{"formula": "monoclinic zirconia", "case": "Zr_{i} defect, -1 charge state, S = 1/2, symmetry close to C1", "xc": "DFT-HSE06", "total spin-up minus spin-down population of the O atoms [electrons]": 0.25, "total spin-up minus spin-down population of the Zr atoms [electrons]": 0.75}